Computed values

At the r²SCAN+rVV10 level, GdCuGa<sub>3</sub> (I4mm) shows an enthalpy of formation of -0.55 eV atom⁻¹.
According to PBE, K<sub>2</sub>LiCuTe<sub>2</sub> (Ibam) has an enthalpy of formation of -0.80 eV atom⁻¹.